Calculated properties

## Y5Ge3 [P63/mcm]
GGA-PBEsol results
magnetic moment: 0.00 Bohr magnetons per atom

## CuNb10Ti [P4mm]
r²SCAN results
magnetic moment: 0.00 Bohr magnetons per atom

## In3Sr3N [Cmcm]
r²SCAN+rVV10 results
magnetic moment: 0.00 Bohr magnetons per atom

## InCa2S2Cl3 [C2/m]
r²SCAN results
magnetic moment: 0.00 Bohr magnetons per atom

## CuKO [Pnma]
HSE results
magnetic moment: 0.00 Bohr magnetons per atom

## Ru3UB [Pm-3m]
r²SCAN results
magnetic moment: 0.18 Bohr magnetons per atom

## SiC [P63/mmc]
r²SCAN+rVV10 results
magnetic moment: 0.00 Bohr magnetons per atom

## ordered NaCaI1.5Br1.5 [R3]
r²SCAN results
magnetic moment: 0.00 Bohr magnetons per atom

## Pb4B5P5O24 [R3]
r²SCAN results
magnetic moment: 0.00 Bohr magnetons per atom

## AgPdKAs2 [Cmcm]
r²SCAN+rVV10 results
magnetic moment: 0.00 Bohr magnetons per atom

## AsOBr [P21/c]
r²SCAN+D4 results
magnetic moment: 0.00 Bohr magnetons per atom

## Yb2OF2 [P-3m1]
r²SCAN results
magnetic moment: 0.00 Bohr magnetons per atom